When Ta3Fe (space group Cmcm) is calculated with PET-OMat-S (machine-learned potential), the volume per atom is 16.3 A^3/atom.